## platinum germanide (PtGe64) in R-3m, rhombohedral, dilute P impurity
r2SCAN results
E_sol(P): 0.33 eV
enthalpy of solution of P at saturation: 1.01 eV
ΔV_rel(P): 3.1 Å3
heat of solution at saturation minus that from the element: 0.68 eV

## cobalt nickel silicide (CoNiSi4) in P4/mmm, tetragonal, dilute P impurity
r2SCAN results
E_sol(P): 0.09 eV
enthalpy of solution of P at saturation: 0.56 eV
ΔV_rel(P): -0.4 Å3

## hafnium zirconium nitride (Hf3ZrN) in Cm, monoclinic, dilute P impurity
r2SCAN results
E_sol(P): -1.34 eV
enthalpy of solution of P at saturation: 2.36 eV
ΔV_rel(P): 13.9 Å3

## CoGaGe2 in Cmcm, dilute P solute
r2SCAN results
E_sol(P): 0.08 eV
enthalpy of solution of P at saturation: 1.16 eV
ΔV_rel(P): -1.9 Å3

## hafnium nitride (Hf4N5) in I4/m, tetragonal, dilute P impurity
r2SCAN results
E_sol(P): 1.09 eV
enthalpy of solution of P at saturation: 1.59 eV
ΔV_rel(P): 11.0 Å3

## cobalt nickel silicide (CoNi7Si8) in P-1, triclinic, dilute P impurity
r2SCAN results
E_sol(P): -0.32 eV
enthalpy of solution of P at saturation: 0.15 eV
ΔV_rel(P): -0.3 Å3

## yttrium germanide (Y2Ge5) in Pmmn, orthorhombic, dilute P impurity
r2SCAN results
E_sol(P): -0.72 eV
enthalpy of solution of P at saturation: 0.96 eV
ΔV_rel(P): -5.1 Å3
heat of solution at saturation minus that from the element: 1.68 eV

## lanthanum ruthenium silicide (LaRuSi3) in I4mm, tetragonal, dilute P impurity
PBEsol results
E_sol(P): -1.01 eV
enthalpy of solution of P at saturation: 0.44 eV
ΔV_rel(P): -1.0 Å3
heat of solution at saturation minus that from the element: 1.45 eV

## AlB2-type YSi2, dilute P impurity
r2SCAN results
E_sol(P): -0.35 eV
enthalpy of solution of P at saturation: 1.46 eV
ΔV_rel(P): 4.4 Å3

## zirconium titanium nitride (ZrTi4N) in C2/c, monoclinic, dilute P impurity
r2SCAN results
E_sol(P): -1.75 eV
enthalpy of solution of P at saturation: 2.11 eV
ΔV_rel(P): 13.9 Å3

## orthorhombic Y3Ge5, dilute P impurity
r2SCAN results
E_sol(P): -0.61 eV
enthalpy of solution of P at saturation: 1.08 eV
ΔV_rel(P): -2.5 Å3
heat of solution at saturation minus that from the element: 1.69 eV

## hafnium niobium carbide (HfNbC) in Pmn2_1, orthorhombic, dilute P impurity
r2SCAN results
E_sol(P): -1.23 eV
enthalpy of solution of P at saturation: 1.72 eV
ΔV_rel(P): 11.0 Å3